Simulation summary

formula; system; functional; remark; result
polar orthorhombic HfO2 (space group 29) with cation-site Ni at 9.38% and compensating O vacancies on 4.69% of the O sublattice; zero external stress, single Hf29Ni3O61 SQS cell, lowest-lying free (unconstrained) switching path found, 32-f.u. cell; r²SCAN; "not checked against measurements; its saddle is one of uniform reversal"; polarization switching barrier 32.4 meV per formula unit
polar o-ZrO2 co-doped with cation-site Ta (3.12%) and anion-site N (1.56%); stress-free, one Zr31TaO63N SQS, homogeneous ferroelectric reversal, oxygen shifting across the cation planes via the Pbcm phase; HSE06 on r2SCAN+rVV10 geometries; not checked against measurements; polarization switching barrier 161.4 meV per formula unit
polar orthorhombic HfO2 (S.G. 29, Pca21), 1.56% O site vacancies, uncompensated; (001) film at -2% biaxial strain, Hf32O63 cell, uniform polarization reversal through the tetragonal structure; r2SCAN+rVV10; not checked against measurements; "polarization switching barrier 86.3 meV per formula unit; energy difference between the reversed and initial states at fixed dopant positions 0.0 meV per formula unit; switched charge density along c divided by two (Ps) 60.6 μC cm⁻²"
wurtzite ZnO containing 33.3 at.% magnesium relative to total cations; (0001) epitaxial film, -2% biaxial strain, alloy modeled by one Zn32Mg16O48 SQS, polarization reversal of 48 formula units along the lowest path found without constraints; HSE06 on r2SCAN+rVV10 geometries; not checked against measurements; polarization switching barrier 57.1 meV per formula unit
polar orthorhombic (Pca21) HfO2 with Bi on 12.5% of the cation sites and compensating vacancies on 3.12% of the O sites; stress-free, one quasi-random Hf28Bi4O62 cell, uniform polarization reversal with the polar and spacer layers swapping roles; r2SCAN+rVV10; not checked against measurements; "polarization switching barrier 43.9 meV per formula unit; energy difference between the reversed and initial states at fixed dopant positions 26.7 meV per formula unit; switched charge density along c divided by two (Ps) 41.5 μC cm⁻²"
polar orthorhombic Hf0.5Zr0.5O2 (space group 29) with cation-site Be at 6.25% and compensating O vacancies on 3.12% of the O sublattice; stress-free, one Hf15Zr15Be2O62 SQS, homogeneous ferroelectric reversal, oxygen shifting across the cation planes via the Pbcm phase; HSE06 on r2SCAN+rVV10 geometries; not checked against measurements; polarization switching barrier 203.2 meV per formula unit
Ca-Hf co-doped wurtzite GaN with 16.7% Ca and 16.7% Hf on the cation sites; zero external stress, single Ga32Ca8Hf8N48 SQS cell, lowest-lying free (unconstrained) switching path found, 48-f.u. cell; DFT-LDA; not checked against measurements; polarization switching barrier 76.7 meV per formula unit
wurtzite AlN containing 33.3 at.% lutetium relative to total cations; (0001) epitaxial film, -1% biaxial strain, alloy modeled by one Al32Lu16N48 SQS, polarization reversal of 48 formula units along the lowest path found without constraints; HSE06 on r2SCAN+rVV10 geometries; not checked against measurements; polarization switching barrier 43.0 meV per formula unit